Simulation summary

We ran PBEsol on a two-dimensional crystal of Bi3 S2 Sb3 Se1 Te6 (biaxial strain ε_∥ = +1.6%) and found that its total energy per atom referenced to zero strain is 3.405 meV per atom and its avg. in-plane σ_2D (tension > 0) is 1.205 N/m.
When La1 P5 (P2₁/m, #11) (+0.75% equibiaxial strain in (001)) is calculated with PBEsol (remark: doubtful: this method may have relaxed the cell to another structure than the given one), the total energy per atom referenced to zero strain is 0.972 meV per atom and the ⟨σ_∥⟩ (tension positive) is 1.073 GPa.
We ran PBEsol on Li3 O4 Ta1 (Pmn2₁, #31) (+1% axial strain in the [001] direction) and found that its total energy per atom referenced to zero strain is 0.083 meV per atom and its uniaxial stress (+ tensile, − compressive) is 0.241 GPa.
When F1 K1 (Fm-3m, #225) (-2% axial strain in the [001] direction) is calculated with PBE+D3(BJ), the total energy per atom referenced to zero strain is 1.731 meV per atom and the uniaxial stress (+ tensile, − compressive) is -1.507 GPa.